Task: estimate the DFT (r2SCAN) result for Zn₁₆IrZr₂ (R3m, No. 160).
Answer: absorptive part of the interband relative permittivity at 0.5 eV 104, absorptive part of the interband relative permittivity at 0.75 eV 65, absorptive part of the interband relative permittivity at 1 eV 44, absorptive part of the interband relative permittivity at 1.25 eV 33, absorptive part of the interband relative permittivity at 1.5 eV 24 and absorptive part of the interband relative permittivity at 2 eV 21

Q: What does DFT (r2SCAN) give for Ni₄LaSi (Cmmm, No. 65)?
A: The absorptive part of the interband relative permittivity at 0.5 eV is 91, the absorptive part of the interband relative permittivity at 0.75 eV is 63, the absorptive part of the interband relative permittivity at 1 eV is 49, the absorptive part of the interband relative permittivity at 1.25 eV is 38, the absorptive part of the interband relative permittivity at 1.5 eV is 28 and the absorptive part of the interband relative permittivity at 2 eV is 17.

Task: estimate the DFT (r2SCAN) result for FeTa₃ (P4/mmm, No. 123).
Answer: absorptive part of the interband relative permittivity at 3 eV 18 and absorptive part of the interband relative permittivity at 5 eV 12

Q: What does DFT (r2SCAN) give for Ru₆Ta₇B₈ (P6/m, No. 175)?
A: The absorptive part of the interband relative permittivity at 0.5 eV is 46, the absorptive part of the interband relative permittivity at 0.75 eV is 37, the absorptive part of the interband relative permittivity at 1 eV is 34, the absorptive part of the interband relative permittivity at 1.25 eV is 32, the absorptive part of the interband relative permittivity at 1.5 eV is 31 and the absorptive part of the interband relative permittivity at 2 eV is 29.

Task: estimate the DFT (r2SCAN) result for MgFe2NiC (P4/mmm).
Answer: absorptive part of the interband relative permittivity at 0.5 eV 61, absorptive part of the interband relative permittivity at 0.75 eV 44, absorptive part of the interband relative permittivity at 1 eV 34, absorptive part of the interband relative permittivity at 1.25 eV 18, absorptive part of the interband relative permittivity at 1.5 eV 14 and absorptive part of the interband relative permittivity at 2 eV 14

Task: estimate the DFT (r2SCAN) result for Cu₂Mg₂Sr (I4/mmm, No. 139).
Answer: absorptive part of the interband relative permittivity at 0.5 eV 74, absorptive part of the interband relative permittivity at 0.75 eV 48, absorptive part of the interband relative permittivity at 1 eV 32, absorptive part of the interband relative permittivity at 1.25 eV 24, absorptive part of the interband relative permittivity at 1.5 eV 15 and absorptive part of the interband relative permittivity at 2 eV 7.8

Q: What does DFT (r2SCAN) give for Ga₄PtPdY₂ (Amm2, No. 38)?
A: The absorptive part of the interband relative permittivity at 0.5 eV is 32, the absorptive part of the interband relative permittivity at 0.75 eV is 27, the absorptive part of the interband relative permittivity at 1 eV is 22, the absorptive part of the interband relative permittivity at 1.25 eV is 24, the absorptive part of the interband relative permittivity at 1.5 eV is 27 and the absorptive part of the interband relative permittivity at 2 eV is 19.

Q: What does DFT (r2SCAN) give for Mg2AgGa2 (P4/mbm)?
A: The absorptive part of the interband relative permittivity at 3 eV is 12 and the absorptive part of the interband relative permittivity at 5 eV is 3.5.

Task: estimate the DFT (r2SCAN) result for AuRhNiZr (Pmmm, No. 47).
Answer: absorptive part of the interband relative permittivity at 0.5 eV 4.3, absorptive part of the interband relative permittivity at 0.75 eV 9.4, absorptive part of the interband relative permittivity at 1 eV 16, absorptive part of the interband relative permittivity at 1.25 eV 24, absorptive part of the interband relative permittivity at 1.5 eV 34 and absorptive part of the interband relative permittivity at 2 eV 44

Task: estimate the DFT (r2SCAN) result for covellite CuS (P63/mmc).
Answer: absorptive part of the interband relative permittivity at 0.5 eV 11, absorptive part of the interband relative permittivity at 0.75 eV 3.2, absorptive part of the interband relative permittivity at 1 eV 3.7, absorptive part of the interband relative permittivity at 1.25 eV 2.9, absorptive part of the interband relative permittivity at 1.5 eV 2.8 and absorptive part of the interband relative permittivity at 2 eV 1.5

Q: What does DFT (r2SCAN) give for ZnCuSe₂ (R3m, No. 160)?
A: The absorptive part of the interband relative permittivity at 0.5 eV is 26, the absorptive part of the interband relative permittivity at 0.75 eV is 17, the absorptive part of the interband relative permittivity at 1 eV is 11, the absorptive part of the interband relative permittivity at 1.25 eV is 4.4, the absorptive part of the interband relative permittivity at 1.5 eV is 1.5 and the absorptive part of the interband relative permittivity at 2 eV is 0.63.

Q: What does DFT (r2SCAN) give for AuPdMg₂ (P4/mmm, No. 123)?
A: The absorptive part of the interband relative permittivity at 0.5 eV is 86, the absorptive part of the interband relative permittivity at 0.75 eV is 49, the absorptive part of the interband relative permittivity at 1 eV is 24, the absorptive part of the interband relative permittivity at 1.25 eV is 16, the absorptive part of the interband relative permittivity at 1.5 eV is 11 and the absorptive part of the interband relative permittivity at 2 eV is 6.9.

Q: What does DFT (r2SCAN) give for Ag₂Te (silver telluride) (P2₁2₁2₁, No. 19)?
A: The absorptive part of the interband relative permittivity at 3 eV is 15 and the absorptive part of the interband relative permittivity at 5 eV is 9.2.

Task: estimate the DFT (r2SCAN) result for CuAl2-type iron distannide.
Answer: absorptive part of the interband relative permittivity at 3 eV 24 and absorptive part of the interband relative permittivity at 5 eV 9.8

Q: What does DFT (r2SCAN) give for Pd₄La₂SbAs₃ (P-4m2, No. 115)?
A: The absorptive part of the interband relative permittivity at 0.5 eV is 72, the absorptive part of the interband relative permittivity at 0.75 eV is 42, the absorptive part of the interband relative permittivity at 1 eV is 22, the absorptive part of the interband relative permittivity at 1.25 eV is 17, the absorptive part of the interband relative permittivity at 1.5 eV is 14 and the absorptive part of the interband relative permittivity at 2 eV is 13.

Q: What does DFT (r2SCAN) give for LaMgSi2 (I41/amd)?
A: The absorptive part of the interband relative permittivity at 0.5 eV is 40, the absorptive part of the interband relative permittivity at 0.75 eV is 32, the absorptive part of the interband relative permittivity at 1 eV is 28, the absorptive part of the interband relative permittivity at 1.25 eV is 24, the absorptive part of the interband relative permittivity at 1.5 eV is 21 and the absorptive part of the interband relative permittivity at 2 eV is 20.

Task: estimate the DFT (r2SCAN) result for In₄Au₄Ba₃ (I-43m, No. 217).
Answer: absorptive part of the interband relative permittivity at 3 eV 7.7 and absorptive part of the interband relative permittivity at 5 eV 4.5

Q: What does DFT (r2SCAN) give for YNiCu2Ga (Imm2)?
A: The absorptive part of the interband relative permittivity at 3 eV is 7.9 and the absorptive part of the interband relative permittivity at 5 eV is 5.3.

Q: What does DFT (r2SCAN) give for Al₅Pd₂TiHf₂ (P4/mbm, No. 127)?
A: The absorptive part of the interband relative permittivity at 3 eV is 14 and the absorptive part of the interband relative permittivity at 5 eV is 11.

Q: What does DFT (r2SCAN) give for Pt₂Sc₂Si₃ (Cmcm, No. 63)?
A: The absorptive part of the interband relative permittivity at 0.5 eV is 41, the absorptive part of the interband relative permittivity at 0.75 eV is 24, the absorptive part of the interband relative permittivity at 1 eV is 23, the absorptive part of the interband relative permittivity at 1.25 eV is 21, the absorptive part of the interband relative permittivity at 1.5 eV is 18 and the absorptive part of the interband relative permittivity at 2 eV is 20.

Q: What does DFT (r2SCAN) give for MoNbTa (Fmm2, No. 42)?
A: The absorptive part of the interband relative permittivity at 3 eV is 18 and the absorptive part of the interband relative permittivity at 5 eV is 19.

Task: estimate the DFT (r2SCAN) result for Sc2ZrS3 (P63/mmc).
Answer: absorptive part of the interband relative permittivity at 0.5 eV 84, absorptive part of the interband relative permittivity at 0.75 eV 51, absorptive part of the interband relative permittivity at 1 eV 50, absorptive part of the interband relative permittivity at 1.25 eV 32, absorptive part of the interband relative permittivity at 1.5 eV 20 and absorptive part of the interband relative permittivity at 2 eV 9.2

Q: What does DFT (r2SCAN) give for Cu₂CoZr₃ (Cmmm, No. 65)?
A: The absorptive part of the interband relative permittivity at 3 eV is 12 and the absorptive part of the interband relative permittivity at 5 eV is 9.8.

Task: estimate the DFT (r2SCAN) result for PdLa₂Ge (P2₁/m, No. 11).
Answer: absorptive part of the interband relative permittivity at 3 eV 9.4 and absorptive part of the interband relative permittivity at 5 eV 7.9